{"compound": "MgCoGa", "space_group": "P4_122, No. 91", "system": "(101) facet", "method": "r2SCAN", "surface energy per unit area [J m-2]": 1.36}
{"compound": "AgZnGaS3", "space_group": "Cm, No. 8", "method": "HSE06", "computed electronic band gap [eV]": 1.93}
{"compound": "Rb3BS3", "space_group": "P2_1/c, No. 14", "method": "r2SCAN", "magnetic moment per atom [μ_B/atom]": 0.00}
{"compound": "Ca2Au3Ga6", "space_group": "P-62m, No. 189", "method": "r2SCAN", "formation energy per atom [eV/atom]": -0.53}
{"compound": "Mg3Ru2", "space_group": "P4_132, No. 213", "system": "(100) facet", "method": "r2SCAN", "E_vac − EF [eV]": 3.84}
{"compound": "Ca2P2Se6", "space_group": "P2_1/c, No. 14", "method": "r2SCAN", "bulk modulus B0 [GPa]": 34}
{"compound": "NiAs-type RhBi", "space_group": "P63/mmc", "method": "r2SCAN", "magnetic moment per atom [μ_B/atom]": 0.00}
{"compound": "InRuO4", "space_group": "P2_1/c, No. 14", "method": "r2SCAN", "magnetic moment per atom [μ_B/atom]": 0.00}